Relaxed structures from a DFT study of the reaction HF* → F* + H* on Ru/Si-terminated CsCl-type RuSi(110) precovered with 10.3 F per nm²

They can include metastable forms and reference structures, such as a clean host or a free molecule. Learned potentials proposed many of the starting structures, and made any amorphous part.

A slab (F10Ru32Si32), relaxed in rev-vdW-DF2 with the first 32 atoms held:
74
Lattice="10.1525 0 0 -3.3842 9.5719 0 0 0 22.5" pbc="T T F"
Ru 0.846 1.196 6
Si 3.384 1.196 6
Ru 5.922 1.196 6
Si 8.46 1.196 6
Si 0 3.59 6
Ru 2.538 3.59 6
Si 5.076 3.59 6
Ru 7.614 3.59 6
Ru -0.846 5.982 6
Si 1.692 5.982 6
Ru 4.23 5.982 6
Si 6.768 5.982 6
Si -1.692 8.375 6
Ru 0.846 8.375 6
Si 3.384 8.375 6
Ru 5.922 8.375 6
Si 0 0 8.072
Ru 2.538 0 8.072
Si 5.076 0 8.072
Ru 7.614 0 8.072
Ru -0.846 2.393 8.072
Si 1.692 2.393 8.072
Ru 4.23 2.393 8.072
Si 6.768 2.393 8.072
Si -1.692 4.786 8.072
Ru 0.846 4.786 8.072
Si 3.384 4.786 8.072
Ru 5.922 4.786 8.072
Ru -2.538 7.179 8.072
Si 0 7.179 8.072
Ru 2.538 7.179 8.072
Si 5.076 7.179 8.072
Ru 0.846 1.196 9.962
Ru 5.922 1.196 10.025
Ru 2.514 3.59 10.021
Ru -0.846 5.982 9.971
Ru 4.23 5.982 9.975
Ru 5.946 8.374 10.021
Ru 7.629 3.604 10.055
Ru 0.83 8.361 10.055
Si 0.009 3.587 10.161
Si 5.083 3.572 10.178
Si 1.709 5.981 10.2
Si 6.75 5.981 10.201
Si -1.702 8.376 10.161
Si 3.376 8.392 10.177
Si 3.39 1.232 10.271
Si 8.455 1.16 10.27
Ru 2.437 0.067 12.126
Ru -0.746 2.324 12.126
Ru 5.776 4.824 12.075
Ru 0.713 4.862 12.107
Ru -2.406 7.1 12.107
Ru 2.683 7.138 12.074
Ru 4.043 2.609 12.186
Ru 4.417 9.356 12.186
Si 8.349 4.574 12.553
Si 0.112 7.39 12.55
Si 5.28 7.104 12.75
Si 1.617 2.524 12.831
Si 3.18 4.86 12.753
Si -3.309 9.439 12.833
Si 4.075 0.58 13.666
Si 7.771 1.813 13.665
F 6.263 2.521 13.66
F 2.2 9.444 13.659
F 8.064 4.71 14.176
F 0.395 7.257 14.174
F 3.203 4.945 14.377
F 5.253 7.018 14.375
F 1.564 2.575 14.454
F -3.255 9.386 14.456
F 3.959 0.939 15.209
F 7.888 1.452 15.208
